Computed values

With rev-vdW-DF2, we obtain for a 6-atom Ta cluster on bare β-Si3N4(0001) (lowest form found, unreacted with the surface) (remark: the same calculation in r2SCAN+rVV10 missed its lab check; an atom lies within the surface; rests on an intact structure that is metastable against reacting with the surface; a cluster reacted with the surface in this method; the surface is metastable, as it has a lower form; the flat form isn't level) a formation energy per metal atom (reference: bulk metal) of 0.93 eV, an average binding energy per atom of the supported cluster, free-atom reference (positive = bound) of 7.32 eV, an E_frag (4 + 2 atoms, fragments adsorbed) of -2.03 eV and an E_frag (3 + 3 atoms, fragments adsorbed) of -2.04 eV.